Compound & Space group & Functional & Cell volume per atom [Å³ per atom] \\
\hline
PrMnSi & P4/nmm & DFT (r2SCAN) & 21.4 \\